Simulation summary

Q: What does PBEsol give for the (0001) face of InCu₃O₂ in R3̄m, No. 166 (9.7-Å-thick slab)?
A: The workfunction is 4.6 eV.

Task: estimate the PBEsol result for a neutral zinc vacancy (V_Zn) (site 2 of 2) in MgZn₂S₃ in P3m1, No. 156 (24-atom cell, μ_i = μ_i(pure element)).
Answer: formation enthalpy 4.3 eV

Task: estimate the HSE06@PBE result for the (111) face of vacancy-ordered double perovskite Rb₂TeCl₆ in Fm3̄m, No. 225 (18.3-Å-thick slab).
Answer: calculated smallest direct gap 3.470 eV

Task: estimate the PBEsol result for Sn₃CSi₈ in Cm, No. 8.
Answer: shear modulus (VRH average) 52.82 GPa, Young's modulus E in the Hill approximation 131.1 GPa, maximum zone-centre vibrational frequency of the computational cell 696.1 cm⁻¹, E_mix (ref. SnSi₂ and CSi₂, both Cm) 12.72 meV per atom, Poisson's ratio (Hill) 0.241 and longitudinal wave speed c_L in a polycrystal 6.298 km s⁻¹

Task: estimate the SevenNet-l3i5 (machine-learned potential) result for a neutral arsenic-on-indium antisite (As_In) in ordered InAs₀.₅P₀.₅ in P4̄m2, No. 115 (32-atom cell, μ_i = μ_i(pure element)).
Answer: formation enthalpy 1.3 eV

Q: What does PBEsol give for a neutral germanium vacancy (V_Ge) (site 1 of 2) in ordered Ge₁.₅Si₁.₅N₄ in C2, No. 5 (28-atom cell, μ_i = μ_i(pure element)) (remark: doubtful)?
A: The formation enthalpy is 8.4 eV.

Q: What does PET-OMat-S (machine-learned potential) give for the (100) face of PtNiGe₂ in Pmn2₁, No. 31 (5.5-Å-thick slab)?
A: The γ_surf is 1.1 J/m².

Q: What does PBEsol give for NaBaPbReO₆ in F4̄3m, No. 216 (remark: doubtful: the cell and its end members may not have kept one structure)?
A: The E_mix (ref. NaBa₂ReO₆ and NaPb₂ReO₆, both Fm3̄m) is -1.514 meV per atom.

Q: What does r2SCAN give for the (112̄0) face of ordered ZnS₀.₅Se₀.₅ in P3m1, No. 156 (5.9-Å-thick slab) (remark: doubtful: it includes the strain energy of another functional's geometry)?
A: The γ_surf is 0.4 J/m².

Q: What does PBE0@PBE give for InGaS2 in R3m?
A: The calculated smallest direct gap is 2.269 eV.

Task: estimate the r2SCAN result for a neutral zirconium vacancy (V_Zr) in ordered SrZr₀.₅Ti₀.₅O₃ in I4/m, No. 87 (periodic cell with 40 atoms).
Answer: average outward movement of the atoms coordinating the defect site 0.033 angstrom and maximum host-atom displacement 0.551 angstrom

Task: estimate the PBE result for the (010) face of TaNbO₅ in Cm, No. 8 (9.6-Å-thick slab).
Answer: calculated bandgap energy 2.1 eV